{"formula": "trivalent Si center back-bonded to two Si atoms and one O atom near the Si(001)/HfO₂ interface", "case": "0.4 Å into the Si from interface 1, the upper (001) face of Si against HfO2, total charge 0, reaction: Si• + HCl → Si-Cl + H", "xc": "r2SCAN+rVV10", "remark": "one path at one site in one model; the released atom ends up bonded, not free; the start was held apart, and is no minimum; the path dips below its end; the products have a lower arrangement; not checked against measurements", "reaction energy (final less initial state) [eV]": -0.88}
{"formula": "near-interface regular Si–O bond, a-Al₂O₃ on a-SiO₂", "case": "0.4 Å into the amorphous Al2O3 from interface 1, total charge 0, reaction: among the atoms of Si-O + a free H atom, a step that breaks Al-O, Al-O and Al-O and forms Al-O and O-H", "xc": "HISS", "remark": "one path at one site in one model; not checked against measurements", "reaction energy (final less initial state) [eV]": 1.10}
{"formula": "pristine Si-O bond near the interface of nitrided SiO₂ on the Si(001) substrate", "case": "0.9 Å into the amorphous SiO2 from interface 1, total charge 0, reaction: among the atoms of Si-O + HF, a step that breaks F-H and forms Si-F and O-H", "xc": "r2SCAN+rVV10", "remark": "one path at one site in one model; not checked against measurements", "reaction energy (final less initial state) [eV]": 1.00}
{"formula": "near-interface Si dangling bond with one Ge and two Si back-bonds at SiO₂-covered Si₀.₅Ge₀.₅(001) strained to Si", "case": "0.8 Å into the Si0.5Ge0.5 from interface 2, total charge 0, reaction: Si• + HCl → Si-Cl + H", "xc": "HSE", "remark": "one path at one site in one model; the released atom ends up bonded, not free; not checked against measurements", "reaction energy (final less initial state) [eV]": -0.94}
{"formula": "a C dangling bond (backed by three Si) near the interface of SiO2 on the polar faces of 4H-SiC", "case": "0.8 Å into the 4H-SiC from interface 2, the C face, (000-1), of 4H-SiC against SiO2, total charge -1, reaction: C-H + H in a bond of the channel → bare C + H2", "xc": "HISS", "remark": "one path at one site in one model; the bonds that change differ from those named; only one step of a longer route, starting from an intermediate; the same calculation in HSE06 missed its lab check", "reaction energy (final less initial state) [eV]": 1.61}
{"formula": "threefold-coordinated Ge atom with one dangling bond and three Ge neighbours, near the interface between SiO₂ and Ge(001)", "case": "0.7 Å into the Ge from interface 1, total charge 0, reaction: Ge• + HCl → Ge-Cl + H", "xc": "LC-ωPBE", "remark": "one path at one site in one model; the released atom ends up bonded, not free; an end point may not be fully relaxed; the reactants have a lower arrangement; not checked against measurements", "reaction energy (final less initial state) [eV]": 0.09}